{"formula": "orthorhombic HfZrCo₂Zn", "sg": "#44", "xc": "PBEsol+DMFT", "largest screened d-shell local moment in the paramagnetic phase [Bohr magnetons]": 0.144, "largest instantaneous d-shell magnetic moment [Bohr magnetons]": 1.419, "mass enhancement m*/m": 1.194}
{"formula": "(11-20)-oriented trigonal SrPtTeO₆ surface", "sg": "#149", "case": "t_film = 5.2 Å", "xc": "HSE06", "average distance from each atom to its closest neighbor [Å]": 1.892, "distance between the top and bottom atomic planes of the slab [Å]": 4.796, "shortest interatomic distance [Å]": 1.784}
{"formula": "wolframite-type ScTaO₄", "case": "bismuth dopant on a tantalum site, site fraction 1/4", "xc": "r2SCAN", "ΔE_sub [eV]": 8.19}
{"formula": "hexagonal Zr₄RuAlC₂", "sg": "#187", "xc": "MS1", "density of electronic states g(E) within roughly 0.2 eV on either side of the Fermi level [states/eV per atom]": 0.603}
{"formula": "GeN3Br", "sg": "P21/m", "xc": "PBEsol", "volume [Å^3/atom]": 17.8}
{"formula": "LaY4", "sg": "R-3m", "xc": "HSE06", "density of electronic states g(E) within roughly 0.2 eV on either side of the Fermi level [states/eV per atom]": 1.329}
{"formula": "ZrSn3S8", "sg": "Cm", "xc": "r2SCAN+D3(BJ)", "lattice constant a [Å]": 6.339, "b lattice parameter [Å]": 3.667, "lattice parameter c [Å]": 23.73, "calculated density [g cm⁻³]": 4.237, "average distance from each atom to its closest neighbor [Å]": 2.565, "Zr–neighbour distance averaged over the 6 closest atoms [Å]": 2.561}
{"formula": "(010)-oriented monoclinic Sn₂BiSbSe₅ surface", "sg": "#8", "case": "t_film = 11.7 Å", "xc": "r2SCAN", "VBM depth below vacuum [eV]": 4.73}
{"formula": "(100)-oriented orthorhombic CsGaP surface", "sg": "#71", "case": "t_film = 7.7 Å", "xc": "HSE06", "E_vac − E_CBM [eV]": 2.62}
{"formula": "rhombohedral Mg₂Zn₅S₇", "sg": "#160", "case": "lithium dopant on a magnesium site (site 2 of 2), site fraction 1/6", "xc": "r2SCAN", "computed largest gap near E_F [eV]": 2.916, "computed energy gap between occupied and unoccupied states [eV]": 0.000}
{"formula": "tetragonal Sc₃HfPt₁₂", "sg": "#123", "xc": "r2SCAN", "density of electronic states g(E) within roughly 0.4 eV on either side of the Fermi level [states/eV per atom]": 0.519}
{"formula": "Cr3Si-type Ti₃Pt", "case": "cadmium dopant on a titanium site, site fraction 1/24", "xc": "r2SCAN", "ΔE_sub [eV]": 1.00}
{"formula": "(100)-oriented tetragonal Ba₈La surface", "sg": "#139", "case": "t_film = 6.3 Å", "xc": "HSE06", "density of electronic states g(E) within roughly 0.2 eV on either side of the Fermi level [states/eV per atom]": 1.718}
{"formula": "tetragonal AlHfNbO₆", "sg": "#102", "case": "neutral antisite niobium on the hafnium sublattice, 36-atom supercell", "xc": "PBEsol", "M_tot per cell [Bohr magnetons]": 1, "largest atomic spin magnetic moment [Bohr magnetons]": 0.265}
{"formula": "cubic La₄Rh₃", "sg": "#220", "case": "neutral antisite rhodium on the lanthanum sublattice, 28-atom supercell", "xc": "r2SCAN+D3(BJ)-ATM", "density of electronic states g(E) within roughly 0.4 eV on either side of the Fermi level [states/eV per atom]": 0.593}
{"formula": "GeSi4C5", "sg": "C2", "case": "Sn substituting for Ge, 1 in 4", "xc": "DD-r2SCANH", "computed largest gap near E_F [eV]": 1.468, "computed energy gap between occupied and unoccupied states [eV]": 1.468}
{"formula": "monoclinic Ba₂In₂O₅", "sg": "#12", "xc": "SCAN", "m_e* [m_0]": 0.32}
{"formula": "rhombohedral Mg₃Pd₄Sb", "sg": "#166", "xc": "r2SCAN", "lattice constant a [Å]": 4.523, "lattice parameter c [Å]": 22.18}
{"formula": "(010)-oriented monoclinic Cu₂CdGeSTe₃ surface", "sg": "#8", "case": "t_film = 8.4 Å", "xc": "PBEsol", "VBM depth below vacuum [eV]": 4.95}
{"formula": "monoclinic RhAg₂F₈", "sg": "#12", "xc": "r2SCAN", "remark": "doubtful: it relaxed to a cell whose proportions differ from the given one's by over 8%", "volume [Å^3/atom]": 13.9}
{"formula": "Cu2InAlSe4", "sg": "I-42m", "case": "(100) surface, 14.2 Å film", "xc": "PBEsol", "E_vac − E_CBM [eV]": 4.22}
{"formula": "trigonal Ba₃Y₂MoO₉", "sg": "#164", "case": "neutral antisite yttrium on the barium sublattice (site 1 of 2), 30-atom supercell", "xc": "vdW-DF-cx", "computed largest gap near E_F [eV]": 2.071, "computed energy gap between occupied and unoccupied states [eV]": 0.000}
{"formula": "monoclinic Sr₃LaPt₈", "sg": "#8", "xc": "r2SCAN+D3(BJ)-ATM+SOC", "density of electronic states g(E) within roughly 0.4 eV on either side of the Fermi level [states/eV per atom]": 0.567}
{"formula": "(001)-oriented orthorhombic HfNb₂Ge surface", "sg": "#63", "case": "t_film = 8.1 Å", "xc": "HSE06", "remark": "doubtful: it includes the strain energy of another functional's geometry", "E_surf [J m-2]": 2.40}